First-principles data

Mo9Se11 (space group P63/m), dilute Cu solute / DFT (r2SCAN) (remark: it replaces Mo) / heat of solution at saturation 1.18 eV / change of volume -0.7 Å³ per solute atom